DFT results

r²SCAN+rVV10 predicts that an Al atom (in AlClH2N; bonded to N and Cl, and to 3 N of the surface) of the adsorbed product of the step N-AlMeCl* + NH3 → N-AlCl(NH2)* + CH4 (earlier: AlMe2Cl monomer binds at N-H and loses Me as CH4) on (0001) surface of β-Si₃N₄ with NH₂ and NH coverages of 6.0 and 6.0 nm⁻² (adsorbed at a surface density of 0.67 × 10¹⁴ per cm²) (remark: the product may have lower forms) has a bonded Al–N distance of 1.82 Å, a bonded Al–Cl distance of 2.23 Å, a minimum adsorbate–substrate bond length d(Al–N) of 1.86 Å, a longest adsorbate–surface Al–N bond of 2.21 Å and a height above the topmost non-hydrogen atom of the adsorbate-free surface of 0.1 Å.